Calculated properties

Calculations on CoGe<sub>4</sub>NiPt<sub>6</sub>Si<sub>4</sub> (Cm, no. 8) with r²SCAN (remark: doubtful: it includes the strain energy of another functional's geometry) yield an energy of formation of -0.53 eV per atom.
Calculations on As<sub>3</sub>Au<sub>2</sub> (C2/m, no. 12) with LDA (remark: doubtful: it includes the strain energy of another functional's geometry) yield an energy of formation of 0.05 eV per atom.
With r²SCAN, we obtain for ordered TiSn<sub>0.5</sub>Ge<sub>0.5</sub>O<sub>4</sub> (Immm, no. 71) an energy of formation of -2.57 eV per atom.
Calculations on t-zirconium(IV) oxide with r2SCAN+rVV10 (remark: doubtful: it includes the strain energy of another functional's geometry) yield an energy of formation of -3.84 eV per atom. In the lab, ZrO2 (baddeleyite, P21/c) shows a formation enthalpy of -258.2 kcal/mol.